Simulation summary

compound & system & method & remark & result \\
\hline
gaseous Fe(chd)(CO)3 & name: tricarbonyl(1,3-cyclohexadiene)iron & G0W0@ωB97X-D3(BJ)//ωB97X-D3(BJ) & not checked against measurements & E$_B$ of occupied level 13 (numbered from the HOMO, degenerate levels grouped) 15.0 eV; E$_B$ of occupied level 14 (numbered from the HOMO, degenerate levels grouped) 15.6 eV; E$_B$ of occupied level 15 (numbered from the HOMO, degenerate levels grouped) 15.8 eV; E$_B$ of occupied level 16 (numbered from the HOMO, degenerate levels grouped) 16.0 eV; E$_B$ of occupied level 17 (numbered from the HOMO, degenerate levels grouped) 16.3 eV; E$_B$ of occupied level 18 (numbered from the HOMO, degenerate levels grouped) 16.7 eV \\
corundum (Al$_2$O$_3$) & complex of F substituting for O and Zr substituting for Al, charge -1, spin 1/2, about C1 symmetry, nucleus: Zr with 5 O at 2.06 to 2.37 Å and 1 F at 2.11 Å, part of the defect and with the most spin & DD-PBE0 on HSE06 geometries & hardly checked against measurements for such a metal; the orbital term is left out, and may be large; the isotropic part lacks core polarization & Zr-91 spin-dipolar hyperfine constant A$_{dip}$ (A∥ = A$_{iso}$ + 2A_dip) 22.4 MHz \\